BaAgGa6 (P4/mmm, #123); DFT (r2SCAN); volume per atom 21.1 A^3/atom
Ag2Au8Bi (C2/m, #12); DFT (r2SCAN); volume per atom 19.4 A^3/atom
MnCoGe (P-62m, #189); DFT (r2SCAN); mean Bader effective charge QB of Mn 0.66 e; mean Bader effective charge QB of Co -0.45 e; mean Bader effective charge QB of Ge -0.20 e
ordered SnTe0.75Se0.25 (Cmmm, #65); r2SCAN+rVV10; incompressibility 48 GPa
TmCd2 (P6/mmm, #191); DFT (r2SCAN); elastic stiffness constant C11 136 GPa; elastic stiffness constant C12 43.1 GPa; elastic stiffness constant C13 41.4 GPa; elastic stiffness constant C33 81.1 GPa; elastic stiffness constant C44 32.3 GPa
Ag2NiBr6 (P2_1/c, #14); r2SCAN+U+rVV10; average Bader volume per Ag atom 17.7 Å³; average Bader volume per Ni atom 11.3 Å³; average Bader volume per Br atom 31.3 Å³
Fr2HgSe2 (Pbam, #55); r2SCAN+rVV10; theoretical min. direct gap 2.12 eV; theoretical energy gap including spin-orbit interaction 1.97 eV; theoretical lowest direct bandgap including spin-orbit interaction 2.06 eV
Co2CuGe (I4/mmm, #139); DFT (r2SCAN); average Bader volume per Co atom 10.9 Å³; average Bader volume per Cu atom 10.5 Å³; average Bader volume per Ge atom 13.1 Å³
Tl3PbCl5 (P4_1, #76); r2SCAN+rVV10; ab-plane effective electron mass 1.5 m_0; electron effective mass along the c axis 0.49 m_0
K4Y3ScSe8 (R-3m); r2SCAN+rVV10; energy above the ground-state hull 7 meV atom⁻¹; cohesive energy per atom 4.67 eV atom⁻¹; density 4.10 g/cm3
KCaVCl6 (P-31c, #163); r2SCAN+U+rVV10; Js 0.092 T
Sc4MgC2Te (P-6m2, #187); DFT (r2SCAN); density of electronic states at εF 0.31 per eV per atom
ordered Cs0.5Rb1.5Te (P-4m2, #115); r2SCAN+rVV10 shifted to the HSE06 gap; static refractive index n(0) 1.88; ε_inf 3.53; index of refraction at 589 nm 2.00; Δn (long-wavelength limit) 0.001; birefringence Δn at 589 nm 0.002; optical absorption edge at 1 μm⁻¹ (direct transitions only) 2.97 eV
BaAg2GeSe2S2 (C2); r2SCAN+rVV10; magnitude of CQ(Ge) 9.99 MHz; frequency of the uppermost Ge NQR line 1.66 MHz; Vzz(Se) 28.3 ×10²¹ V/m²; asymmetry parameter of the electric field gradient at Se 0.68; Vzz(S) 12.7 ×10²¹ V/m²; asymmetry parameter of the electric field gradient at S 0.66
K2TbDyTe4 (P2/m, #10); r2SCAN+rVV10; electron band mass 0.48 m_0
LaGdCu2O2Te2 (P4mm, #99); DFT (r2SCAN); net magnetization 0.00 μB per atom
EuIn2Sn (P4/mmm); DFT (r2SCAN); theoretical bandgap 0.00 eV
V6AlSn (Pm-3, #200); DFT (r2SCAN); average Bader volume per V atom 13.6 Å³; average Bader volume per Al atom 16.0 Å³; average Bader volume per Sn atom 22.8 Å³
C7H12Ag3N3O6S (P-1, #2); r2SCAN+rVV10; elastic stiffness constant C11 62.7 GPa; elastic stiffness constant C12 24.1 GPa; elastic stiffness constant C13 38.8 GPa; elastic stiffness constant C22 62.6 GPa; elastic stiffness constant C23 25.7 GPa; elastic stiffness constant C33 39.1 GPa
RbInIBr (P4/mmm); hybrid DFT (HSE06); theoretical min. direct gap 2.27 eV; theoretical energy gap including spin-orbit interaction 2.22 eV; theoretical lowest direct bandgap including spin-orbit interaction 2.22 eV
ZnAs2O4 (P21/c); r2SCAN+rVV10; ratio of bulk to shear moduli (K/G) 1.81; vl 3.84 km/s; speed of sound (transverse waves) 2.16 km/s; average elastic wave velocity vm 2.41 km/s; T_Debye 297 K; minimum lattice thermal conductivity κ_min 0.78 W m⁻¹ K⁻¹
Ti3Mo2Si3 (Amm2); DFT (r2SCAN); volume per atom 14.7 A^3/atom
VSiO(PO4)2 (P4/ncc); hybrid DFT (HSE06); max abs(m) in V atomic spheres 0.72 Bohr magnetons; max abs(m) in O atomic spheres 0.12 Bohr magnetons
EuMnCoGe2 (I-4m2); hybrid DFT (HSE06); theoretical bandgap 0.00 eV